Computed values

compound  space group  case  method  remark  result
monoclinic Mo2 Nb1 Te8 W1  Pm, no. 6  -  r²SCAN+D3(BJ)-ATM  doubtful: it includes the strain energy of another functional's geometry  ΔH_f -0.29 eV atom⁻¹
cubic ordered AlSb₀.₂₅As₀.₇₅  P4̄3m, no. 215  -  DFT (r2SCAN)  -  calculated widest gap in the density of states around E_F 1.078 eV; calculated gap between the highest occupied and lowest unoccupied levels 1.078 eV
Fe2Pt3Ni  P2/m  (001) surface, 19.8 Å film  DFT (PBE)  -  total magnetic moment per atom 1.31 μ_B/atom
tetragonal Fe1 Mn1 V2 (110) surface  P4/mmm, no. 123  6.0 Å film  DFT-LDA  doubtful: it includes the strain energy of another functional's geometry  surface formation energy 3.41 J/m²
monoclinic Li3 P1 S2 Se2  C2, no. 5  neutral point defect V_Li (site 1 of 2), 32-atom cell, from the pure elements  DFT (PBEsol)  -  E_f 2.99 eV
cubic Fe1 Ta3  Fm3̄m, no. 225  -  EAM (force field)  -  Debye temperature (elastic) 225.7 K
IrPt  C2/m  (100) surface, 9.0 Å film  DFT (PBE)  -  surface formation energy 1.81 J/m²
orthorhombic ordered Zr₀.₅Ti₀.₅H  Pmmm, no. 47  neutral point defect Tiᵢ, 32-atom cell, from the pure elements  DFT (PBE)  -  E_f 2.50 eV